Computed values

compound & space group & case & theory & result \\
\hline
Ag3CuI4 (silver copper iodide) & P-43m, #215 & neutral copper vacancy, relative to the pure elements, supercell of 32 atoms & MACE-MPA-0+D3(BJ) (machine-learned potential) & E_f -0.17 eV \\
TiMoN & I-4m2 & (100) surface, 4.2 Å film & DFT (PBE) & specific surface energy 1.72 J/m2 \\